* SiO2(101) (α-cristobalite, single SiOH: 4.9 nm⁻²), surface O atom (bonded to Si, and to Si of the adsorbate; 0.1 Å above the adsorbate-free surface's top heavy atom) beside the adsorbed product of the step O-SiMe2(NMe2)* + H2O → O-SiMe2(OH)* + HNMe2 (earlier: SiMe2(NMe2)2 binds at O-H and loses NMe2 as HNMe2), adsorbate coverage of 0.61 per nm²: r2SCAN+rVV10 (remark: the product may have lower forms) O–Si bond length 1.59 angstrom, r(O_surf–Si_ads) 1.63 angstrom